At the PBEsol level, BaCaO2 in P4/nmm shows a volume of 18.2 Å³/atom.